Calculations on ordered Sc₀.₁₂₅Al₀.₈₇₅N (space group Cm) with LDA (remark: doubtful: it includes the strain energy of another functional's geometry) yield a ΔE_f of -1.78 eV per atom.
Calculations on SrAlGeH (space group P3m1) with r2SCAN yield a ΔE_f of -0.62 eV per atom.
Calculations on ordered SnS₀.₅Se₀.₂₅Te₀.₂₅ (space group Pm) with rev-vdW-DF2 yield a ΔE_f of -0.46 eV per atom.
Calculations on LaBiAl2O6 (space group R32) with AM05 (remark: doubtful: it includes the strain energy of another functional's geometry) yield a ΔE_f of -2.74 eV per atom.
With PBE, we obtain for Pb₂CdF₆ (space group I4/mmm) a ΔE_f of -2.21 eV per atom.
With PBEsol, we obtain for SbAs (space group Pm-3m) a ΔE_f of 0.27 eV per atom.
Calculations on ordered AgSe₀.₅S₀.₅ (space group R3̄m) with PBE+D3 yield a ΔE_f of -0.05 eV per atom.
With WC, we obtain for ordered Cd₀.₇₅Mg₀.₂₅Se (space group R3̄m) (remark: doubtful: it includes the strain energy of another functional's geometry) a ΔE_f of -0.68 eV per atom.